Computed values

Q: What does BLYP give for a (010)-oriented film of Pt5In (≈12 Å thick, Pt → Ni substitution at the outermost Pt sites)?
A: The work function Φ is 3.86 eV.

Q: What does r²SCAN give for lithium substituting for copper in cubic PdCu4Sb [F-43m] (1 out of 16)?
A: The substitution energy E_sub is -0.46 eV.

Task: estimate the WC result for hexagonal UPt2Sn [P6_3/mmc].
Answer: total magnetic moment per atom 0.33 μB per atom

Task: estimate the GAM result for orthorhombic Sr3AgIn [Cmcm].
Answer: density of states within about 0.2 eV of the Fermi energy 0.928 states/eV per atom

Task: estimate the rVV10 result for Zr substituting for Hf in Hf2PSe2 [R-3m] (1 in 14).
Answer: density of states within about 0.4 eV of the Fermi energy 0.302 states/eV per atom

Task: estimate the PET-OMAD-S (machine-learned potential) result for a neutral vacant boron site (8-fold site) in hexagonal ScRh3B4 [P6_3/m] (supercell size: 32 atoms, reference: pure elements).
Answer: E_form 1.15 eV

Q: What does HSE06 give for monoclinic ZrNbVGe6 [P2]?
A: The average volume per atom is 16.0 A^3/atom.

Q: What does r²SCAN give for Cd substituting for Mg (10-fold site) in BaMg8Al4 [I4/mmm] (1 in 32)?
A: The unit-cell parameter a is 10.03 angstrom, the cell parameter along the c axis is 5.777 angstrom, the average distance from the impurity site to the 10 nearest atoms is 3.048 angstrom and the relative variation of the volume per atom is -0.241 %.

Task: estimate the HSE12s result for MnNi2Zn [I4/mmm].
Answer: theoretical band gap 0.00 eV

Task: estimate the r²SCAN result for a neutral native manganese interstitial in rhombohedral ZnMn3O7 [R-3] (simulation box of 44 atoms) (remark: not the ground state).
Answer: total spin magnetic moment of the cell 39 Bohr magnetons and maximum local spin moment 4.194 Bohr magnetons

Task: estimate the HSE06 result for the (0 0 1) tetragonal Rh5Ni4 surface [I4/mmm] (3.6 Å thick layer).
Answer: spin polarization near the Fermi level 3.15 % and maximum local spin moment 1.383 Bohr magnetons

Task: estimate the vdW-DF3-opt1 result for arsenic substituting for lead in rhombohedral Sc3BPb [R-3m] (1 out of 7).
Answer: substitution energy E_sub -0.46 eV

Task: estimate the r²SCAN result for cobalt substituting for tantalum in monoclinic TaTe4 [C2/c] (1 out of 6).
Answer: substitution energy E_sub 1.96 eV

Task: estimate the r²SCAN result for platinum substituting for copper (next to 2 Ag and 10 Cu) in orthorhombic NiAg2Cu5 [Pmmm] (1 out of 20).
Answer: substitution energy E_sub -0.89 eV

Q: What does PBEsol give for TlGeVCl6 [P312]?
A: The formation energy from the elements is -1.09 eV per atom.

Q: What does N12 give for the (11-20) hexagonal LuCuSi surface [P6_3/mmc] (4.1 Å thick layer)?
A: The electron affinity χ is 3.56 eV.

Task: estimate the optB88-vdW result for orthorhombic ScPtGaAl [Cmc2_1].
Answer: density of states within about 0.2 eV of the Fermi energy 0.400 states/eV per atom

Task: estimate the PBEsol+U result for rhombohedral Cr2CoGaO6 [R3].
Answer: theoretical maximum bandgap in the neighbourhood of the Fermi energy 1.735 eV and theoretical energy separation between the highest filled and lowest empty states 1.735 eV

Task: estimate the DD-r²SCANH result for monoclinic AuAgS4 [P2/c].
Answer: theoretical maximum bandgap in the neighbourhood of the Fermi energy 0.927 eV and theoretical energy separation between the highest filled and lowest empty states 0.927 eV

Q: What does LDA give for tetragonal LaPdGa5 [P4/mmm]?
A: The density of states within about 0.4 eV of the Fermi energy is 0.425 states/eV per atom.

Q: What does PBEsol give for Ca2Pt2Sn [C2/m]?
A: The density of states within about 0.4 eV of the Fermi energy is 0.470 states/eV per atom.

Task: estimate the r²SCAN+D3(BJ)-ATM result for Lu2Ga2B4O11N [P1].
Answer: maximum local spin moment 0.505 Bohr magnetons

Q: What does HSE06 give for the (0 1 0) monoclinic KNO2 surface [P2_1/c] (9.5 Å thick layer)?
A: The surface energy σ is 0.20 J/m2.

Task: estimate the r²SCAN result for mercury substituting for gallium (5-fold site) in orthorhombic La2Pt4Ga3Si [C222] (1 out of 9).
Answer: substitution energy E_sub 1.32 eV